First-principles data

## V_O–H complex near the a-La₂O₃/a-SiO₂ interface, 0.3 Å from interface 1 on the amorphous SiO₂ side
r2SCAN meta-GGA results
remark: one site in one model; includes a wider rearrangement of the stack; its depth differs with its charge; the same calculation in HSE06 missed its lab check
(+1/-1) charge transition level above the a-La₂O₃ VBM: 3.25 eV

## H_i point defect near the interface of a-La₂O₃ on a-HfO₂, 5.2 Å from interface 1 in a-HfO₂, bonded to 1 O for q = +1 and to 3 Hf for q = -1
HISS results
remark: one site in one model; the same calculation in HSE06 missed its lab check
(+1/-1) charge transition level above the a-La₂O₃ VBM: 3.46 eV